crystal	symmetry	system	functional	remark	result
MgAlNO	Pca21	Cu_{Mg} center, 1-in-8 replacement	r²SCAN+rVV10	-	net spin magnetization integrated over the cell 1 μB; maximum atom-resolved spin moment 0.569 μB
Mo3Al2C	P4132	Cr_{Mo} center, 1-in-12 replacement	HISS	-	near-Fermi-level density of states (DOS, window half-width ≈ 0.4 eV) 0.356 states/eV per atom; spin polarization near EF 3.16 %; net spin magnetization integrated over the cell 3.192 μB; maximum atom-resolved spin moment 2.851 μB
W2O3I4	C2/m	-	r²SCAN+rVV10	-	mean atomic volume 25.8 Å3/atom
SnSi6C	Cm	(010) facet, thickness t = 5.5 Å	LDA	-	valence band maximum below the vacuum level 5.02 eV
Mg7Sb	P-6m2	Cd substituting for Mg (site 2 of 3), 1 in 42	PET-MAD-S 1.6 (machine-learned potential)	-	substitution energy E_sub -0.08 eV
InAu2SnBi	C2/m	(010) surface, 6.7 Å film	HSE06	doubtful	near-Fermi-level density of states (DOS, window half-width ≈ 0.2 eV) 0.295 states/eV per atom
Al2Ti2GeO9	C2/m	P_{O} center (site 3 of 7), 1-in-18 replacement	HSE06	doubtful	calculated largest Eg near the Fermi energy 0.637 eV; net spin magnetization integrated over the cell 0.333 μB; maximum atom-resolved spin moment 0.175 μB
CrNbCN	R3m	(11-20) facet, thickness t = 7.6 Å	HSE12s	-	near-Fermi-level density of states (DOS, window half-width ≈ 0.2 eV) 0.181 states/eV per atom; spin polarization near EF 24.57 %; maximum atom-resolved spin moment 2.546 μB